Computed values

Compound	Symmetry	System	Functional	Result	lab value
CsNaSn2	P2_1/c	-	DFT (r2SCAN)	formation energy from the elements -0.36 eV/atom	-
La2AlO3N	P4/nmm	-	DFT (r2SCAN)	formation energy from the elements -2.96 eV/atom	-
Zr2Al3C4	P6_3/mmc	-	DFT (PBE)	shear elastic modulus 150.3 GPa; Young modulus 357 GPa	Zr2Al3C4 (P63mc): shear modulus 152 GPa (ceramic), Young's modulus 362 GPa (ceramic)
CaLaTe2	Pmmn	-	DFT (PBE)	cell volume per atom 33.3 A^3/atom	-
LiFePt2	I4/mmm	-	DFT (r2SCAN)	max. atomic moment 3.48 Bohr magnetons; saturation magnetisation μ_0M_s 0.90 T; magnitude of the spin polarization at the Fermi level 31 %; energy of the lowest non-ferromagnetic order relative to the ferromagnetic state 105.1 meV per magnetic atom	-
manganese metavanadate	C2/m	-	DFT (PBE)	max. atomic moment 3.78 Bohr magnetons; saturation magnetisation μ_0M_s 0.00 T; energy of the lowest non-ferromagnetic order relative to the ferromagnetic state -1 meV per magnetic atom	-
RbVI3	P6_3/mmc	-	r2SCAN+U	max. atomic moment 2.68 Bohr magnetons; saturation magnetisation μ_0M_s 0.00 T; energy of the lowest non-ferromagnetic order relative to the ferromagnetic state -53 meV per magnetic atom	ordered moment 1.4 μB (for V, extrapolated to 0 K)
KLa2Cu2As3	R-3m	-	DFT (r2SCAN)	formation energy from the elements -1.07 eV/atom	-
TaOs3C	Pm-3m	-	DFT (r2SCAN)	calculated bandgap 0.00 eV	-
MoClF2	P42/mnm	-	r2SCAN+U	density 4.17 g/cm3; energy above the convex hull of competing phases 33 meV per atom	-
BaPd5Ge3	Cmcm	nonmagnetic calculation	DFT (r2SCAN)	calculated bandgap 0.00 eV	-
Li2Tl	P6/mmm	-	DFT (r2SCAN)	cell volume per atom 19.0 A^3/atom	-
CuZn3BS5	P1	-	HSEsol	cell volume per atom 17.0 A^3/atom	-
Li4NF	P4/nbm	-	hybrid DFT (HSE06)	cell volume per atom 9.3 A^3/atom	-
iron oxyhydroxide	P2_12_12_1	-	DFT (PBE)	magnetic moment 0.00 Bohr magnetons per atom	-
RbKLaNbO5	P4/nmm	-	hybrid DFT (HSE06)	formation energy from the elements -2.73 eV/atom	-